Computed values

compound	space group	system	functional	result
BaVSi$_2$O$_6$	#87	-	r²SCAN+U	shear modulus 22 GPa; E-modulus 59 GPa
Li6ZnV3O3H6F23	R3	start: r²SCAN	GW (G0W0 from r²SCAN)	calculated energy gap 9.15 eV
Cs$_2$Se$_2$O$_7$	#1	-	r²SCAN	enthalpy of formation -1.20 eV atom⁻¹
MnSi(10$\bar{1}$) surface	#14	-	r²SCAN	E$_{surf}$ 1.49 J m⁻²